Computed values

rVV10 run on triclinic O10 Pd1 Pt1 Se4 [P-1] finished: average electron effective mass = 2.15 m_0
DFT-PBEsol run on InGaScAlO6 [R3] finished: average electron effective mass = 0.35 m_0
DFT-PBEsol run on Cs2AgInClF5 [I4mm] finished: average electron effective mass = 0.44 m_0
DFT-r2SCAN run on orthorhombic O4 Si1 Sn1 [Pmn21] finished: average electron effective mass = 0.32 m_0
DFT-PBEsol run on monoclinic Ga2AlAs3 (gallium aluminum arsenide) [Cc] finished: average electron effective mass = 0.06 m_0
DFT (LDA) run on orthorhombic MgCl2 (anhydrous magnesium chloride) [Pmma], nanosheet, 1 layer thick finished: average electron effective mass = 2.33 m_0
AM05 run on CuAg2TeS3Cl [Cm] finished: average electron effective mass = 0.42 m_0
DFT (LDA) run on trigonal S1 Se1 W1 [P-3m1], nanosheet, layer count 2 (remark: doubtful) finished: average electron effective mass = 0.56 m_0